First-principles data

Formula & Space group & Theory & Result \\
\hline
cubic Dy$_{4}$FeGa$_{12}$ & No. 229 & r²SCAN & Dy 5d PDOS at E$_{F}$ (states/eV/Dy atom) 0.24; Fe 3d PDOS at E$_{F}$ (states/eV/Fe atom) 0.77; Ga 4s PDOS at E$_{F}$ (states/eV/Ga atom) 0.052; Ga 4p PDOS at E$_{F}$ (states/eV/Ga atom) 0.14 \\
monoclinic Cl$_{3}$RhSr$_{4}$ & No. 13 & r²SCAN+rVV10 & Sr 4d PDOS at E$_{F}$ (states/eV/Sr atom) 0.24; Rh 4d PDOS at E$_{F}$ (states/eV/Rh atom) 0.027; Cl 3p PDOS at E$_{F}$ (states/eV/Cl atom) 0.020 \\
rhombohedral Co$_{2}$NiSc$_{4}$ & No. 166 & r²SCAN & Sc 3d PDOS at E$_{F}$ (states/eV/Sc atom) 0.47; Co 3d PDOS at E$_{F}$ (states/eV/Co atom) 0.30; Ni 3d PDOS at E$_{F}$ (states/eV/Ni atom) 0.14 \\
Pd3Pb2Te2 & Pmmn & r²SCAN & Pd 4d PDOS at E$_{F}$ (states/eV/Pd atom) 0.16; Pb 6s PDOS at E$_{F}$ (states/eV/Pb atom) 0.019; Pb 6p PDOS at E$_{F}$ (states/eV/Pb atom) 0.21; Te 5s PDOS at E$_{F}$ (states/eV/Te atom) 0.006; Te 5p PDOS at E$_{F}$ (states/eV/Te atom) 0.26 \\
RbLiI2Br6 & P1 & r²SCAN+rVV10 & I 5p PDOS at E$_{F}$ (states/eV/I atom) 0.24; Br 4p PDOS at E$_{F}$ (states/eV/Br atom) 0.086 \\
monoclinic Mo$_{2}$Pt$_{3}$Rh$_{3}$ & No. 6 & r²SCAN & Mo 4d PDOS at E$_{F}$ (states/eV/Mo atom) 1.48; Rh 4d PDOS at E$_{F}$ (states/eV/Rh atom) 1.27; Pt 5d PDOS at E$_{F}$ (states/eV/Pt atom) 0.74 \\
monoclinic La$_{4}$Rh & No. 6 & r²SCAN & La 5d PDOS at E$_{F}$ (states/eV/La atom) 1.03; La 4f PDOS at E$_{F}$ (states/eV/La atom) 0.10; Rh 4d PDOS at E$_{F}$ (states/eV/Rh atom) 0.25 \\
tetragonal Bi$_{2}$Pd$_{9}$Zn & No. 123 & r²SCAN & Pd 4d PDOS at E$_{F}$ (states/eV/Pd atom) 0.32; Zn 3d PDOS at E$_{F}$ (states/eV/Zn atom) 0.003; Bi 6s PDOS at E$_{F}$ (states/eV/Bi atom) 0.007; Bi 6p PDOS at E$_{F}$ (states/eV/Bi atom) 0.11 \\
orthorhombic BiPd$_{5}$Pt$_{6}$ & No. 71 & r²SCAN & Pd 4d PDOS at E$_{F}$ (states/eV/Pd atom) 1.27; Pt 5d PDOS at E$_{F}$ (states/eV/Pt atom) 1.41; Bi 6s PDOS at E$_{F}$ (states/eV/Bi atom) 0.22; Bi 6p PDOS at E$_{F}$ (states/eV/Bi atom) 0.19 \\
trigonal Pt$_{2}$ScZn$_{2}$Zr & No. 164 & r²SCAN & Sc 3d PDOS at E$_{F}$ (states/eV/Sc atom) 0.68; Zr 4d PDOS at E$_{F}$ (states/eV/Zr atom) 0.92; Pt 5d PDOS at E$_{F}$ (states/eV/Pt atom) 0.19; Zn 3d PDOS at E$_{F}$ (states/eV/Zn atom) 0.008 \\
orthorhombic tungsten diboride (WB$_{2}$) & No. 59 & r²SCAN & W 5d PDOS at E$_{F}$ (states/eV/W atom) 0.30; B 2p PDOS at E$_{F}$ (states/eV/B atom) 0.053 \\
hexagonal GeLa$_{2}$Ni$_{2}$Si & No. 187 & r²SCAN & La 5d PDOS at E$_{F}$ (states/eV/La atom) 0.69; La 4f PDOS at E$_{F}$ (states/eV/La atom) 0.098; Ni 3d PDOS at E$_{F}$ (states/eV/Ni atom) 0.99; Ge 4s PDOS at E$_{F}$ (states/eV/Ge atom) 0.023; Ge 4p PDOS at E$_{F}$ (states/eV/Ge atom) 1.00; Si 3p PDOS at E$_{F}$ (states/eV/Si atom) 0.91 \\
monoclinic Al$_{7}$Pt$_{4}$Y$_{3}$ & No. 12 & r²SCAN & Y 4d PDOS at E$_{F}$ (states/eV/Y atom) 0.68; Pt 5d PDOS at E$_{F}$ (states/eV/Pt atom) 0.20; Al 3p PDOS at E$_{F}$ (states/eV/Al atom) 0.35 \\
tetragonal CuNb$_{2}$Pd$_{3}$ & No. 123 & r²SCAN & Nb 4d PDOS at E$_{F}$ (states/eV/Nb atom) 1.23; Pd 4d PDOS at E$_{F}$ (states/eV/Pd atom) 0.36; Cu 3d PDOS at E$_{F}$ (states/eV/Cu atom) 0.21 \\
tetragonal CuLaZr$_{2}$ & No. 99 & r²SCAN & La 5d PDOS at E$_{F}$ (states/eV/La atom) 1.00; La 4f PDOS at E$_{F}$ (states/eV/La atom) 0.14; Zr 4d PDOS at E$_{F}$ (states/eV/Zr atom) 0.58; Cu 3d PDOS at E$_{F}$ (states/eV/Cu atom) 0.062 \\
trigonal Mg$_{7}$Sc$_{2}$ & No. 162 & r²SCAN & Sc 3d PDOS at E$_{F}$ (states/eV/Sc atom) 1.29 \\
YInPo2 & R-3m & r²SCAN+rVV10 & Y 4d PDOS at E$_{F}$ (states/eV/Y atom) 0.052; In 5s PDOS at E$_{F}$ (states/eV/In atom) 0.001; In 5p PDOS at E$_{F}$ (states/eV/In atom) 0.001; Po 6p PDOS at E$_{F}$ (states/eV/Po atom) 0.002 \\
hexagonal Ga$_{3}$Ge$_{2}$Mg$_{3}$Zn & No. 189 & r²SCAN & Zn 3d PDOS at E$_{F}$ (states/eV/Zn atom) 0.017; Ga 4s PDOS at E$_{F}$ (states/eV/Ga atom) 0.14; Ga 4p PDOS at E$_{F}$ (states/eV/Ga atom) 0.26; Ge 4s PDOS at E$_{F}$ (states/eV/Ge atom) 0.069; Ge 4p PDOS at E$_{F}$ (states/eV/Ge atom) 0.34 \\
Mg3AuAl3Ge2 & P-62m & r²SCAN & Au 5d PDOS at E$_{F}$ (states/eV/Au atom) 0.079; Al 3p PDOS at E$_{F}$ (states/eV/Al atom) 0.17; Ge 4s PDOS at E$_{F}$ (states/eV/Ge atom) 0.033; Ge 4p PDOS at E$_{F}$ (states/eV/Ge atom) 0.15 \\
Cu10Sb3 & P63/m & r²SCAN & Cu 3d PDOS at E$_{F}$ (states/eV/Cu atom) 0.069; Sb 5s PDOS at E$_{F}$ (states/eV/Sb atom) 0.044; Sb 5p PDOS at E$_{F}$ (states/eV/Sb atom) 0.36 \\
orthorhombic Co$_{4}$Ir$_{5}$ & No. 71 & r²SCAN & Co 3d PDOS at E$_{F}$ (states/eV/Co atom) 1.16; Ir 5d PDOS at E$_{F}$ (states/eV/Ir atom) 0.81 \\
tetragonal Au$_{2}$NiSn$_{2}$ & No. 141 & r²SCAN & Ni 3d PDOS at E$_{F}$ (states/eV/Ni atom) 0.46; Au 5d PDOS at E$_{F}$ (states/eV/Au atom) 0.097; Sn 5s PDOS at E$_{F}$ (states/eV/Sn atom) 0.12; Sn 5p PDOS at E$_{F}$ (states/eV/Sn atom) 0.42 \\
monoclinic Fe$_{2}$InPt$_{8}$ & No. 12 & r²SCAN & Fe 3d PDOS at E$_{F}$ (states/eV/Fe atom) 0.69; Pt 5d PDOS at E$_{F}$ (states/eV/Pt atom) 0.56; In 5s PDOS at E$_{F}$ (states/eV/In atom) 0.046; In 5p PDOS at E$_{F}$ (states/eV/In atom) 0.23 \\
orthorhombic Rh$_{2}$Sc$_{3}$Si$_{4}$ & No. 62 & r²SCAN & Sc 3d PDOS at E$_{F}$ (states/eV/Sc atom) 0.55; Rh 4d PDOS at E$_{F}$ (states/eV/Rh atom) 0.39; Si 3p PDOS at E$_{F}$ (states/eV/Si atom) 0.21 \\